Crystal & System & Functional & Remark & Result \\
\hline
amorphous In-Ga-Zn oxide (In:Ga:Zn = 1:3:6) & Ga atom (bonded to 4 O; 3.65 Å from the defect) at interstitial H (charge +1; as a hydroxyl; nearest metals Zn at 2.5 Å, Zn at 2.5 Å, In at 2.7 Å, Ga at 2.9 Å and Zn at 3.0 Å) & r2SCAN & such values missed their lab check; a learned potential made the glass; the structure isn't a minimum in HSE06 & ⁷¹Ga QCC (C_Q) 17.0 MHz; electric field gradient asymmetry parameter 0.23 \\
gaseous SiHCl2Br & name: bromodichlorosilane & r²SCAN-D4//ωB97X-D3(BJ) & - & IE_ad 10.56 eV \\